Within HSE06, Ca3MoO6 (P21/c, #14) is found to have a magnetic moment of 0.00 μB/atom.

Within r2SCAN, Ta2AuBe2 (Cmmm, #65) is found to have a magnetic moment of 0.00 μB/atom.

Within r2SCAN+rVV10, sodium ditungstate (Na2W2O7) (Cmc21, #36) is found to have a magnetic moment of 0.00 μB/atom.

Tl4BaI6 (C2/m, #12) was studied in r2SCAN+rVV10, where its magnetic moment equals 0.00 μB/atom.

Li2MgSn (Fm-3m, #225) was studied in r2SCAN, where its magnetic moment equals 0.00 μB/atom.

NaFeSe2 (C2/c, #15) was studied in r2SCAN+rVV10, where its magnetic moment equals 0.00 μB/atom.

CaSiI4 (P21/m, #11) was studied in r2SCAN+rVV10, where its magnetic moment equals 0.00 μB/atom.

LiAgMgS2 (P3m1) was studied in r2SCAN, where its magnetic moment equals 0.00 μB/atom.

Within PBEsol, Th2Mo2C3 (C2/m, #12) is found to have a magnetic moment of 0.00 μB/atom.

Within r2SCAN, Ca3Rh2Cd4 (P-62m, #189) is found to have a magnetic moment of 0.00 μB/atom.

Zr6TcTe2 (P-62m, #189) was studied in r2SCAN (remark: the magnetic order is undecided), where its magnetic moment equals 0.00 μB/atom.

Within r2SCAN, Zr2ReTc3 (R-3m) is found to have a magnetic moment of 0.00 μB/atom.

Y3Cu4Ge4 (Immm, #71) was studied in PBEsol, where its magnetic moment equals 0.00 μB/atom.

GaGeSe (R-3m, #166) was studied in r2SCAN+rVV10, where its magnetic moment equals 0.00 μB/atom.

Within r2SCAN+rVV10, K2ZnTe2 (Ibam, #72) is found to have a magnetic moment of 0.00 μB/atom.

La2Sn (I4/mcm) was studied in r2SCAN+rVV10, where its magnetic moment equals 0.00 μB/atom.